DFT results

r2SCAN+rVV10 gives H/Ni(111) with 4.8 H atoms nm⁻² adsorbed on the originally clean surface (0.62 nm² cell) a mean Bader charge (added H bonded to 3 Ni, in an fcc hollow) of -0.29 e and a mean H-Ni bond length (added H bonded to 3 Ni, in an fcc hollow) of 1.696 Å.
r2SCAN ΔSCF on r2SCAN+rVV10 geometries predicts that an N atom (in Cl4H5HfN3Ta; bonded to 2 H, Ta and Hf) of the adsorbed product of the step Hf-N-H* + TaCl5 → Hf-N-TaCl4* + HCl (earlier: HfCl4 binds at N-H and loses Cl as HCl, then NH3 replaces the grafted group's Cl with NH2, releasing HCl (three times)) on β-Si3N4(0001) with 6.0 NH2 and 6.0 NH per nm² (coverage 0.67 per nm²) (remark: not checked against measurements; the product may have lower forms) has a core-level N 1s binding-energy shift (relative to N bonded to 3 H in gaseous NH3) of -3.80 eV, an initial-state part of the N 1s shift (relative to N bonded to 3 H in gaseous NH3) of -1.03 eV and a final-state (screening) part of the N 1s shift (relative to N bonded to 3 H in gaseous NH3) of -2.77 eV.